DFT results

trigonal NbMo$_2$ (P-3m1, no. 164), under biaxial strain of +3.6% in the (0001) plane, other dimensions fixed; PET-OMAD-S (machine-learned potential); lowest Γ-point phonon frequency excluding acoustic modes (imaginary reported as negative): 169.1 cm^-1
trigonal ScGa$_2$AlN$_4$ (P3m1, no. 156); PET-OMAD-S (machine-learned potential); lowest Γ-point phonon frequency excluding acoustic modes (imaginary reported as negative): 90.17 cm^-1
wurtzite AlAs (P63mc); GGA-PBE; lowest Γ-point phonon frequency excluding acoustic modes (imaginary reported as negative): 70.87 cm^-1; direction-averaged optical dielectric constant: 9.444; vs measured: AlAs (F-43m): electronic permittivity = 8.16 (300 K)
cubic perovskite cesium lead fluoride, (001)-plane biaxial strain: +1%; MACE-MPA-0 (machine-learned potential); lowest Γ-point phonon frequency excluding acoustic modes (imaginary reported as negative): -35.65 cm^-1
Pb6MgZnSe8 (P2/m); MACE-MPA-0 (machine-learned potential); lowest Γ-point phonon frequency excluding acoustic modes (imaginary reported as negative): -43.96 cm^-1
Pb2InNbO6 (P4/mmm); PET-MAD-S 1.6 (machine-learned potential); lowest Γ-point phonon frequency excluding acoustic modes (imaginary reported as negative): -223.7 cm^-1
tetragonal CrZrCN (P4/mmm, no. 123); MACE-MPA-0 (machine-learned potential); lowest Γ-point phonon frequency excluding acoustic modes (imaginary reported as negative): 173.4 cm^-1
orthorhombic InBPBi (Pmm2, no. 25); MACE-MPA-0 (machine-learned potential) (remark: doubtful: it relaxed to a cell whose proportions differ from the given one's by over 8%); lowest Γ-point phonon frequency excluding acoustic modes (imaginary reported as negative): 41.93 cm^-1
ω-titanium, pressurized to 8 GPa; PET-OMAD-S (machine-learned potential); lowest Γ-point phonon frequency excluding acoustic modes (imaginary reported as negative): 117.7 cm^-1
rhombohedral AuPd$_4$ (R-3m, no. 166); PET-OMAD-S (machine-learned potential); lowest Γ-point phonon frequency excluding acoustic modes (imaginary reported as negative): 46.51 cm^-1
tetragonal Al$_5$P$_3$As$_2$ (I-4m2, no. 119); r²SCAN; lowest Γ-point phonon frequency excluding acoustic modes (imaginary reported as negative): 88.80 cm^-1; isotropically averaged refractive index n(λ → ∞): 2.770
AlB2-type yttrium diboride; MACE-MPA-0 (machine-learned potential); lowest Γ-point phonon frequency excluding acoustic modes (imaginary reported as negative): 324.0 cm^-1
Hf2GeO6 (I4/mmm); SevenNet-0 (machine-learned potential); lowest Γ-point phonon frequency excluding acoustic modes (imaginary reported as negative): -196.9 cm^-1
cubic PZO (Pm-3m, no. 221), pressurized to 2 GPa; PET-OMat-S (machine-learned potential); lowest Γ-point phonon frequency excluding acoustic modes (imaginary reported as negative): -128.1 cm^-1
Sn2CdSeTe2 (P3m1); GGA-PBE; lowest Γ-point phonon frequency excluding acoustic modes (imaginary reported as negative): 32.48 cm^-1
hexagonal HfWN$_2$ (P-6m2, no. 187); SevenNet-0 (machine-learned potential); lowest Γ-point phonon frequency excluding acoustic modes (imaginary reported as negative): 56.19 cm^-1
cristobalite-type boron arsenate, under uniaxial strain of +3% in the [110] direction, other dimensions fixed; PET-OMAD-S+D3(BJ) (machine-learned potential); lowest Γ-point phonon frequency excluding acoustic modes (imaginary reported as negative): 203.2 cm^-1
Sn2GeSi2 (R3m); PET-MAD-S 1.6 (machine-learned potential); lowest Γ-point phonon frequency excluding acoustic modes (imaginary reported as negative): 36.73 cm^-1
Cu2MnGaTe4 (I-4); PET-OMat-S (machine-learned potential); lowest Γ-point phonon frequency excluding acoustic modes (imaginary reported as negative): 52.78 cm^-1
tetragonal Ga$_2$AlPAs$_2$ (I-4m2, no. 119), (001)-plane biaxial strain: +3%; GGA-PBE; lowest Γ-point phonon frequency excluding acoustic modes (imaginary reported as negative): 83.06 cm^-1
In4TeSeS2 (P3m1); PET-MAD-S 1.6+D3(BJ) (machine-learned potential); lowest Γ-point phonon frequency excluding acoustic modes (imaginary reported as negative): 19.07 cm^-1
CuPt-ordered InGaSb$_2$ (R3m, no. 160), pressurized to 4 GPa; MACE-MPA-0 (machine-learned potential); lowest Γ-point phonon frequency excluding acoustic modes (imaginary reported as negative): 31.89 cm^-1
NaCl-type lanthanum phosphide, under biaxial strain of +3% in the (001) plane, other dimensions fixed; PET-OMAD-S (machine-learned potential); lowest Γ-point phonon frequency excluding acoustic modes (imaginary reported as negative): 105.4 cm^-1
Au2BiGaO4 (P-3m1); MACE-MPA-0 (machine-learned potential); lowest Γ-point phonon frequency excluding acoustic modes (imaginary reported as negative): 33.92 cm^-1